Simulation summary

With DFT (r2SCAN), we obtain for intergranular Al in hcp Ru (Σ7 (0001) twist boundary) (boundary loaded with 0.75 solute atoms per nm²) (remark: this method missed its lab check) a segregation energy at the most favorable segregation site, referenced to the lowest-energy bulk Ru site (negative means segregation is favorable) of -0.57 eV.